formula & case & method & remark & thermodynamic charge-state transition energy (0/-2) measured from the valence band top of 4H-SiC [eV] & EC − E(0/-2) for 4H-SiC [eV] & (0/-2) charge transition level above the a-SiO2 VBM [eV] & (0/-2) charge transition level below the CBM of amorphous SiO2 [eV] & thermodynamic charge-state transition energy (-1/-2) measured from the valence band top of 4H-SiC [eV] & EC − E(-1/-2) for 4H-SiC [eV] \\
\hline
substitutional carbon on the silicon site in the vicinity of the polar-face 4H-SiC/SiO2 interface & 1.4 Å into the 4H-SiC from interface 2, the C face, (000-1), of 4H-SiC against SiO2, at a site bonded to 4 C & HSE06 & one site in one model; one charge is only metastable; includes a wider rearrangement of the stack; this method missed its lab check & 3.48 & -0.34 & 5.84 & 1.63 & 3.32 & -0.19 \\